Calculated properties

[DFT-PBEsol] BaPbTiSe4 [P2_1/m, no. 11]: cell volume per atom = 28.9 Å^3/atom
[DFT-PBEsol] TlNaZn3O4 [Cm, no. 8]: formation energy per atom = -1.28 eV atom⁻¹
[DFT-HSE06] Hf3Ru2Ni [I4/mmm, no. 139], I4/mmm order with 67% unlike pairs (remark: doubtful: it includes the strain energy of another functional's geometry): energy per atom referenced to the P4/mmm atomic arrangement = 12.96 meV atom⁻¹
[DFT-PBEsol] SrCaZnS3 [Cmcm, no. 63]: conduction-band effective mass = 0.43 mₑ